DFT results

pristine surface of amorphous InGaZnO4, surface Zn atom (bonded to 3 O, and to N of the adsorbate; 1.6 Å below the adsorbate-free surface's top heavy atom) beside intact adsorbed NH3, coverage 0.86 per nm²
functional: r2SCAN+rVV10
remark: one small patch, and a learned potential made the glass
shortest Zn-O bond distance: 1.90 Å
max. Zn-O bond distance: 2.05 Å
Zn(surface)-N(adsorbate) bond distance: 2.04 Å

hydroxylated wurtzite ZnO(0001), with 5.6 bridging OH per nm², surface Zn atom (bonded to 5 O; 1.2 Å below the adsorbate-free surface's top heavy atom; one of 2 alike) beside the adsorbed product of the step OH* + EtSH → SEt* + H2O, coverage 0.92 per nm²
functional: r2SCAN+rVV10
remark: the slab has an unscreened polarization field; the product may have lower forms
shortest Zn-O bond distance: 1.97 Å
max. Zn-O bond distance: 2.23 Å